Calculated properties

Formula; Space group; Theory; Calculated widest gap in the density of states around EF [eV]; Calculated energy of the lowest unoccupied state relative to the highest occupied state [eV]
Mg2Cd2STe3; #25; HSE06+D3(BJ); 1.962; 1.962